First-principles data

Within HSEsol, a 2D sheet of GaSe (bilayer, 0° twist, Se atop Se) is found to have an ionisation energy of 6.11 eV.
A 2D sheet of BSe (two monolayers stacked with a 180° twist, selenium over hollow sites) was studied in HSE06+D3, where its ionisation energy equals 6.03 eV.
Within HSE12, a 2D sheet of PbAt$_2$ is found to have an ionisation energy of 6.54 eV.